First-principles data

Within r²SCAN, Co6Ge3Si3Ti in P-6m2, No. 187 is found to have an electronic DOS in a window of about ±0.4 eV centered on the Fermi energy of 0.589 states/eV per atom. Within DFT-LDA, InGa3Se2S2 in P3m1 (+3.6% biaxial strain in the (10-10) plane) is found to have an electron effective mass of 0.13 m_0. Within HSE, BaMoO8SrW in I-4, No. 82 is found to have a computed E_g^dir of 5.582 eV. CdSeTeZn in Ima2, No. 46 was studied in GGA-PBE, where its energy relative to the ordered Pmm2 structure equals 1.806 meV/atom. Ga5AlAs6 in P3m1 was studied in GGA-PBE, where its electron effective mass equals 0.03 m_0. Within GGA-PBEsol, zinc-blende CuI is found to have a hole effective mass (harmonic mean over directions) of 0.370 m_0. Experiment gives it a hole mass of 1.4 m_e (from emission band temperature shift, exciton-electron collision emission). Within HSEsol, NbO5V in Cm, No. 8 (-0.8% biaxial strain in the (001) plane) is found to have a computed E_gap of 3.09 eV. O8ScSi2Ta in I-4, No. 82 was studied in MACE-MPA-0 (machine-learned potential), where its formation energy equals -3.03 eV per atom.